Computed values

1. Ca₂Zn₇Al in P4̄m2, No. 115: SevenNet-0 (machine-learned potential) (remark: without LO-TO splitting) highest phonon wavenumber at q = 0 (without LO–TO splitting) 218 1/cm
2. Mo₄CrMn₃ in P4/mmm, No. 123: PET-OMat-S (machine-learned potential) (remark: without LO-TO splitting) highest phonon wavenumber at q = 0 (without LO–TO splitting) 242 1/cm